Calculated properties

| Crystal | Space group | Case | Functional | Remark | Result |
|---|---|---|---|---|---|
| GaAl2As3 | Immm | - | SG4 | - | average DOS within approximately ±0.2 eV of the Fermi level 0.461 states/eV per atom |
| tetragonal TiTe4 | P4/mcc | - | LAK | - | average DOS within approximately ±0.2 eV of the Fermi level 0.243 states/eV per atom |
| tetragonal TaO (tantalum monoxide) | P4/nmm | +2.4% [001] uniaxial strain | DFT-LDA | - | average DOS within approximately ±0.2 eV of the Fermi level 0.614 states/eV per atom; average band velocity magnitude at E_F 4.141 10⁵ m/s; energy relative to the unstrained structure 5.091 meV/atom; axial stress under uniaxial loading (tensile positive) 5.508 GPa |
| cubic ZrAgZn2 | F-43m | - | HISS | - | average DOS within approximately ±0.2 eV of the Fermi level 0.294 states/eV per atom; average band velocity magnitude at E_F 8.115 10⁵ m/s; VRH shear modulus G 34.54 GPa; E_Hill 93.94 GPa; second-order elastic constant C11 134.6 GPa; second-order elastic constant C12 100.1 GPa |
| MgZnGaAl2 | I4mm | - | r²SCAN-L | - | average DOS within approximately ±0.2 eV of the Fermi level 0.226 states/eV per atom |
| monoclinic MgPbCdCuTe4 | P2/m | - | GGA-PBEsol | - | average DOS within approximately ±0.2 eV of the Fermi level 0.454 states/eV per atom; VRH shear modulus G 20.42 GPa; E_Hill 52.88 GPa; polycrystalline Poisson's ratio ν (Hill average) 0.295; longitudinal wave velocity of the polycrystalline aggregate 3.172 km/s; shear sound speed (polycrystalline) 1.712 km/s |
| hexagonal ScNiAl | P-62m | - | DFT-LDA | - | average DOS within approximately ±0.2 eV of the Fermi level 0.810 states/eV per atom |
| tetragonal LaScOs | P4/nmm | - | GGA-PBEsol | - | average DOS within approximately ±0.2 eV of the Fermi level 0.770 states/eV per atom; direction-averaged Drude plasma frequency 3.162 eV; unscreened plasma frequency along c 3.597 eV; c-axis resistivity–mean free path product 16.59 10⁻¹⁶ Ω m² |
| InGa2B2Sb5 | R3m | - | BEEF-vdW | - | average DOS within approximately ±0.2 eV of the Fermi level 0.121 states/eV per atom |
| HfTiSe2Te2 | Pm | +1.5% biaxial strain in the (100) plane | r²SCAN+rVV10 | - | average DOS within approximately ±0.2 eV of the Fermi level 0.280 states/eV per atom; energy relative to the unstrained structure 4.118 meV/atom; ⟨σ_∥⟩ (tension positive) 1.672 GPa |
| tetragonal SrZn4 | I4/mmm | - | HSE12 | - | average DOS within approximately ±0.2 eV of the Fermi level 0.302 states/eV per atom |
| monoclinic PdAl3 | P2_1/m | - | HSE06 hybrid DFT | doubtful: the k-mesh, or the interpolation on it, may be too coarse | average DOS within approximately ±0.2 eV of the Fermi level 0.229 states/eV per atom |